Computed values

Calculations on Cu4Ge2SSe4Te (space group Cm) ((2+2) SL) with DFT-r2SCAN yield a volume per atom of 21.8 Å^3/atom.

With DFT-PBEsol, we obtain for B4Ir3Pu2Rh3 (space group P6/mmm) ((1+1) SL) a volume per atom of 13.0 Å^3/atom.